Computed values

* Rb2AgVSe4 (space group Fddd), (100) surface, 7.4 Å film: r²SCAN+rVV10 IP 4.09 eV
* Pb2CdS3 (space group Imm2), (100) surface, 10.6 Å film: SCAN+rVV10 IP 4.65 eV
* monoclinic ferric arsenate(001), 11.0 Å thin film: r²SCAN (remark: not the ground state) IP 6.72 eV
* trigonal CrI$_6$TlV(11$\bar{2}$0) (space group P312), 14.2 Å thin film: r²SCAN IP 5.26 eV
* monoclinic Br$_2$ClInSr(010) (space group P2$_1$/m), 7.1 Å thin film: PBEsol IP 5.40 eV
* hexagonal KPZn(11$\bar{2}$0) (space group P$\bar{6}$m2), 12.1 Å thin film: r²SCAN+rVV10 IP 3.82 eV
* tetragonal Rb$_2$UO$_4$ (rubidium uranate) (space group I4/mmm), (100)-oriented surface, 6.5 Å thin film: HSE06 IP 3.79 eV
* K2NiF4-type barium orthostannate(100), 6.2 Å thin film: MS1 IP 3.85 eV